cubic Ru (Fm3̄m), under equibiaxial tensile strain in the (110) plane, relaxed along the normal | r²SCAN (remark: past the first instability in r2SCAN) | strain normal to the plane (at 4% biaxial strain): -2.0 % | strain normal to the plane (at 6% biaxial strain): -2.9 % | strain normal to the plane (at 8% biaxial strain): -3.7 % | strain normal to the plane (at 10% biaxial strain): -4.6 % | strain normal to the plane (at 12% biaxial strain): -5.5 % | strain normal to the plane (at 14% biaxial strain): -6.5 %